Q: What does SevenNet-0 (machine-learned potential) give for Pd3Ni5 (space group Pm) ((001) in-plane biaxial strain of -2.4%)?
A: The ΔE vs. the undeformed cell is 8.641 meV per atom and the direction-averaged in-plane stress σip (positive for tension) is -4.772 GPa.